SnFeGe (Ima2), spins alternating (001) planes; PBE (remark: doubtful: it includes the strain energy of another functional's geometry); E − E_FM (reference started ferromagnetic): -36.93 meV per Fe atom
Fe₃AlH (Pm3̄m), no spin; SCAN (remark: doubtful: it includes the strain energy of another functional's geometry); E − E_FM (reference started ferromagnetic): 720.9 meV per Fe atom
BiFeO3 (R3c), no spin; r²SCAN (remark: doubtful: it includes the strain energy of another functional's geometry); E − E_FM (reference started ferromagnetic): 893.2 meV per Fe atom
Pb₂FeNbO₆ (Pmm2), spins alternating (100) planes; LAK (remark: doubtful: it includes the strain energy of another functional's geometry); E − E_FM (reference started ferromagnetic): -406.5 meV per Fe atom
Fe₂InO₄ (R3̄m), no spin; PBE (remark: doubtful: it includes the strain energy of another functional's geometry); E − E_FM (reference started ferromagnetic): 1026 meV per Fe atom
Fe₆GaSb (P6̄m2), no spin; PBEsol (remark: doubtful: it includes the strain energy of another functional's geometry); E − E_FM (reference started ferromagnetic): 258.2 meV per Fe atom